formula	space group	case	functional	remark	result
4H-SiC	P63mc	B on C's site next to Ga on Si's site, in its lowest form at each charge	DFT-HSE06	not checked against measurements	lowest principal value of the force dipole tensor at defect charge q = -1, Fermi level at the top of the valence band (positive when it dilates the crystal) 6.5 eV; intermediate principal value of the elastic dipole tensor (positive = expansive) for charge state -1, Fermi level at the VBM 14.3 eV; maximum principal elastic dipole, charge -1, EF − E_VBM = 0 (positive for expansion) 18.7 eV
gas-phase DEA reaction VCl3(NiPr2) + e⁻ → VCl2(NiPr2)⁻ + Cl	-	-	ωB97M-V//ωB97X-D3(BJ)	not checked against measurements	thermodynamic threshold (T = 0 K) 1.28 eV
cassiterite (SnO2)	-	In_Sn-Sb_Sn complex, charge +1, spin 1/2, about Cs symmetry, nucleus: Sn with 6 O at 2.04 to 2.12 Å, 4.88 Å from the atom with the most spin, mean of 2 alike	r2SCAN on HSE06 geometries	the isotropic part lacks core polarization	a_iso(¹¹⁹Sn) 23.8 MHz; axial component b of the tin-119 hyperfine tensor (A∥ = A_iso + 2b) -0.36 MHz
α-cristobalite SiO2(101) with 4.9 single silanols per nm²	-	band of the C-O stretch of O bonded to C and Hf (mixed with the rock of CH3 bonded to C; the higher in wavenumber of 2 such; one mode per cell) at the reacting site after the step O-HfCl3* + iPrOH → O-HfCl2(OiPr)* + HCl (earlier: HfCl4 binds at O-H and loses Cl as HCl), 1.6 nm² cell	rev-vdW-DF2	the product may have lower forms	average bond length for the stretching mode 1.427 Å
reaction Ir(MeCp)(cod)* → Ir(cyclo[CCH2CH2CHCHCH2CH2CH])(MeCp)* + H* on Ir(111) precovered with 5.0 O per nm²	-	1.61 nm² cell, cod: 1,5-cyclooctadiene	optB88-vdW//rev-vdW-DF2	this method puts whole depositions too far uphill; an adsorbate's ring lies on the surface, and has nearly left its metal	reaction energy for separately adsorbed reactants and products -1.48 eV
gas-phase ligand exchange WOF4 + CH3CH(CH3)OH → WO(CH3CH(CH3)O)F3 + HF	-	-	ωB97M-V//ωB97X-D3(BJ)	this method missed its lab check on activation energies; the saddle lies below the separated products	activation enthalpy ΔH‡ at 298 K for the singlet pathway from isolated reactants -10.7 kJ/mol
hydroxylated monoclinic HfO2(-111) with terminal and bridging OH densities of 2.3 and 2.3 nm⁻² respectively	-	band of the Ta-O stretch of O bonded to Hf and Ta (one mode per cell) at the reacting site after the step O-H* + TaCl5 → O-TaCl4* + HCl, cell area 1.3 nm²	DFT-PBEsol	such values missed their lab check in r2SCAN+rVV10; the product may have lower forms	vibrational frequency in the harmonic approximation 792 cm^-1
a single Ta adatom on bare Ge(100), with buckled dimers (p(2×2))	-	-	r2SCAN+rVV10	it lies within the top layers, so is no ordinary adatom; may depend on the cell and k-mesh	adatom–Ge bond length (shortest) at the most stable site 2.52 Å; perpendicular height over the clean surface's highest atom, in the most favorable site -0.33 Å; QTAIM (Bader) charge at the minimum-energy site 1.08 e; adatom spin moment magnitude (Hirshfeld) at the preferred adsorption site 0.00 μ_B
alpha-Al2O3	R-3c	Pt_Al defect, charge 0, spin 1/2, about C1 symmetry, nucleus: O with 3 Al at 1.80 to 1.92 Å and 1 Pt at 2.14 Å, 2.14 Å from the atom with the most spin	DFT-HSE06	-	¹⁷O A_iso -101 MHz; electron–nuclear dipolar coupling constant T for ¹⁷O (A∥ = A_iso + 2T) -24.5 MHz; e²qQ/h for ¹⁷O 2.60 MHz; EFG asymmetry (Vxx − Vyy)/Vzz 0.64; N↑ − N↓ in the atom's Voronoi cell 0.141 electrons; l = 0 projected spin population in the atom's PAW sphere 0.012 electrons
YAG (Y3Al5O12)	Ia-3d	Li_Al defect, 24d site, 4-fold O coordination, mean distance 1.77 Å	DD-RSH-CAM	-	spectral width of the emission at T = 300 K (e⁻ capture, initial q = -1) 0.80 eV
Ni2Si	Pnma	Rh_Si defect, rich limits from the elemental reference phases or the onset of spontaneous vacancy formation, neglecting secondary compound phases	optB86b-vdW on r2SCAN geometries	not checked against measurements	Rh impurity formation energy in the Ni-rich limit, referenced to bulk Rh 0.56 eV; Rh impurity formation energy in the Si-rich limit, referenced to bulk Rh 2.17 eV
In-Ga-Zn oxide (amorphous, 3:2:1 metal atomic ratio)	-	nearest metal to an H on metal at interstitial H (charge -1)	r2SCAN ΔSCF	not checked against measurements; a learned potential made the glass; some sites aren't minima in HSE06; some sites include a lasting rearrangement of the glass; most sites probably have a lower form	In 3d XPS BE shift variability between sites where the probed atom is In (1 SD, n = 16) 0.33 eV
short-circuited Ir(111)/Hf0.5Zr0.5O2(111)/Ir(111) capacitor with the film in the ferroelectric Pca2_1 phase	-	6 cation planes thick, ordered alloy, fcc Ir strained to fit the film, abrupt single-domain model, polarization counted from cubic fluorite, with 1 O added for each outermost cation at its top interface	PBEsol on r2SCAN+rVV10 geometries	not checked against measurements	interface-averaged electron Schottky barrier in the up-polarized state minus that in the down-polarized state -0.10 eV; energy per unit area for upward polarization relative to downward -1.05 J/m²
surface reaction AlH2Cl_ads → AlHCl_ads + H_ads on RuAl(110), Al/Ru termination	-	-	RPBE//rev-vdW-DF2	the top lies below the separated reactants or products	barrier height from the adsorbed reactant to the transition state 0.03 eV; TS energy vs. gas-phase reactant -3.25 eV
a free-standing (-111) film of 6 cation layers cut from monoclinic (P21/c) Hf0.5Zr0.5O2	-	Hf and Zr in alternate planes, bare, doped with 1 Mg for Hf and 1 O vacancy per 44 Å² cell, dopants in the middle layers	LDA on r2SCAN+rVV10 geometries	not checked against measurements	Mg solution energy with rocksalt MgO as source and monoclinic HfO2 as sink 2.097 eV per Mg; doping-induced change in vacuum-level offset (absolute value) 0.14 eV
reaction Ti(CH3CH(CH3)O)4* → Ti(CH3CH(CH3)O)3(CH3C(CH3)O)* + H* on Si-terminated C54-TiSi2(111) precovered with 2.8 CH3CH(CH3)O per nm²	-	surface cell area 1.82 nm²	harmonic transition-state theory on RPBE//rev-vdW-DF2	the surface itself rearranges; the search may have missed a lower arrangement of the layer; may be too fast, as any rise to the separated fragments isn't counted	log10 of the probability of reaction per impinging gas molecule at 300 °C, provided the layer does not block it -30.9
wurtzite GaN with Ca on 8.33% of the cation sites and Ti on 8.33% of the cation sites	-	(0001) film at -2% biaxial strain, one quasi-random Ga40Ca4Ti4N48 cell, uniform polarization reversal through the layered hexagonal structure	DFT-r2SCAN	not checked against measurements	polarization reversal barrier 555.3 meV per formula unit; relative energy of the reversed state (initial state = 0, dopants not redistributed) 7.5 meV per formula unit; spontaneous polarization Ps (half the switched charge along c) 135.4 μC/cm²
gas-phase ligand exchange Ir(hfac)(CO)2 + AlCl3 → IrCl(CO)2 + Al(hfac)Cl2	-	hfac: hexafluoroacetylacetonate	PW6B95-D3(BJ)//ωB97X-D3(BJ)	not checked against measurements	singlet TS enthalpy at 298 K with respect to the isolated reactants (step 1 of 2) -48.3 kJ/mol
the reaction SiHCl3* → SiHCl2* + Cl* on Ni/Si-terminated NiSi(111) precovered with 8.6 CO per nm²	-	1.16 nm² cell	harmonic transition-state theory on rev-vdW-DF2	this method missed its lab check on clean surfaces' barriers; the surface itself rearranges; the layer rearranges into a higher form than its reference, and a lower one may exist; the barrier may be too high, as the path starts above the reactants' lowest state; further bonds break past the saddle	base-10 logarithm of the per-site reverse rate constant in s⁻¹ at 300 °C and unit coverages -7.5
H-terminated Si(100)-(2×1) (one H per dimer atom)	-	band of the symmetric Al-C stretch of CH3 bonded to Al (one mode per cell) at the reacting site after the step Si-H* + AlMe3 → Si-AlMe2* + CH4, cell area 1.2 nm²	rev-vdW-DF2	not checked against measurements; the product may have lower forms	IR intensity per cell from the dynamic dipole normal to the surface 12 km/mol
intermediate of the gas-phase ligand exchange Mo(N(CH3)2)4 + SiH2I2 → Mo(N(CH3)2)3I + SiH2IN(CH3)2	-	S = 0, new bonds formed and old bonds not yet broken	ωB97M-V//ωB97X-D3(BJ) (ωB97X-V for some structures)	not checked against measurements	relative enthalpy ΔH at 298 K (isolated reactants taken as zero) -10.6 kJ/mol
Ru(0001) with no preadsorbed species	-	band of the wag of H bonded to Ru and Si (the higher in wavenumber of 2 such; one mode per cell) at the reacting site before the step Cl* + SiH3* → SiH3Cl (earlier: SiH3Cl dissociates at its bond to Cl), cell area 1.0 nm²	r2SCAN+rVV10	-	participation of the named motion in the band 72 %
additional molybdenum atom in the amorphous TiN matrix	-	initially placed in the largest voids and relaxed, averaged over sites	DFT-r2SCAN	this method missed its lab check; a learned potential made the glass; the glass settled further at some sites; an estimate, as the glass settled further at some sites; single hops understate the barrier to diffusion	E_sol at the saddle point of the easiest hop, referenced to bulk Mo 3.20 eV
In-Ga-Zn oxide (amorphous, 5:1:6 metal atomic ratio)	-	O atom (bonded to 3 In and 1 Zn; 2.86 Å from the defect) at an O vacancy with one H 2.7 Å away (charge -1; as H on metal; the missing O was bonded to 1 In and 3 Zn; the metals nearest to the vacant site are Zn at 1.6 Å, Zn at 1.8 Å, In at 2.0 Å, Zn at 2.2 Å and Zn at 3.1 Å)	DFT-r2SCAN	not checked against measurements; a learned potential made the glass; it may ionize in a larger cell; metals trap two of the electrons, and in HSE06 such forms are almost never as stable as charge +1; without the cell's charged background, about 0.2 eV higher per unit of positive charge; with the core hole its sign may differ	O 1s binding energy shift without final-state effects, relative to the O average in the defect-free film 0.08 eV; change in the atom's initial-state O 1s binding energy on introducing the defect 0.09 eV
process e⁻ + AsH2(NiPr2) → AsH2 + NiPr2⁻ (dissociative attachment, gas phase)	-	-	B2GP-PLYP-D3(BJ)//ωB97X-D3(BJ)	not checked against measurements	thermodynamic threshold (T = 0 K) 1.45 eV
2H-AlN	-	Ca_Al-Sc_Al complex, charge 0, spin 1/2, about C1 symmetry, nucleus: Al with 4 N at 1.86 to 1.90 Å, 1.9 Å from the atom with the most spin	DD-PBE0 on HSE06 geometries	-	²⁷Al CQ 6.41 MHz; N↑ − N↓ in the atom's Voronoi cell -0.004 electrons
reaction AlH3(N(CH3)3)* → AlH2(N(CH3)3)* + H* on Al-terminated Al3Ti(110) precovered with 7.1 CH3 per nm²	-	surface cell area 1.4 nm²	harmonic transition-state theory on rev-vdW-DF2	this method missed its lab check on clean surfaces' barriers; an adsorbed state may be short-lived; the layer has a lower arrangement that the search missed; the layer rearranges into a higher form than its reference, and a lower one may exist; the search may have missed a lower arrangement of the layer; the layer is metastable; may be too fast, as any rise to the separated fragments isn't counted	log10 kf(200 °C) in s⁻¹ 10.0; log10 kf(300 °C) in s⁻¹ 10.5; log10 kf(400 °C) in s⁻¹ 10.9
zinc-blende GaP	F-43m	Y_Ga defect, most favourable atomic arrangement for each defect charge	DFT-r2SCAN	not checked against measurements	relaxation volume in charge state 0 19.8 Å³; formation energy sensitivity to equibiaxial tensile strain in the (001) plane for the defect with charge 0, ∂E_form/∂ε -125 meV/%; strain derivative of the defect formation energy under uniaxial tension along [110], charge state 0 -61 meV/%
reaction CoCp2* → Co(Cp)* + (Cp)* on Co/Si-terminated CoSi(100) precovered with 6.4 Cl per nm²	-	surface cell area 1.56 nm²	harmonic transition-state theory on r2SCAN+rVV10//rev-vdW-DF2	the same calculation in rev-vdW-DF2 missed its lab check on clean surfaces' barriers; includes a transfer of charge that depends on the cell, and is probably overstated; the energy of spin polarization is rev-vdW-DF2's; DFT didn't follow the whole path; the slab's lower magnetic state isn't used; may be too fast, as any rise to the separated fragments isn't counted; may be off by tenths of an eV, from the treatment of spin	log10 kf(200 °C) in s⁻¹ -13.2; log10 kf(300 °C) in s⁻¹ -8.7; log10 kf(400 °C) in s⁻¹ -5.5
antipolar orthorhombic (Pbca) Hf0.5Zr0.5O2 with Sc on 12.5% of the cation sites and compensating vacancies on 3.12% of the O sites	-	clamped to the polar phase's (111) plane at -2% biaxial strain, in its own lowest orientation, one quasi-random Hf14Zr14Sc4O62 cell	DFT-r2SCAN	not checked against measurements; the polar phase is strongly distorted	energy relative to the polar orthorhombic Pca2_1 film 0.8 meV per formula unit
the aqueous cleavage of the Sn-O bond of Sn(OH)3-OGa(OH)2(H2O) (a cluster model of an oxide of In, Ga, Zn or Sn, such as IGZO or ITO) by HF2⁻	-	3 further explicit waters, etchant at 1 mol/L, a path on which the metal first binds the new group	B3LYP-D4/C-PCM	this method missed its lab check; the metal has fewer neighbors than in many solids, so may react far more easily than its film; the metal may hold too few waters; ωB97M-V's barriers on metals are below measured ones; forms with a further bridge, which can be much lower, were left out	Gibbs energy change at 25 °C on going from the structure at the foot of the ωB97M-V barrier to the one at its top 35.5 kJ/mol
rhombohedral BaTiO3	-	Sn_Ba defect, atoms exchanged with reservoirs of the pure elements	r2SCAN with HSE06 band edges	not checked against measurements	formation energy ΔEf with the Fermi level at the center of the bandgap 4.96 eV; favoured charge state with the Fermi energy at the middle of the band gap 0.00 e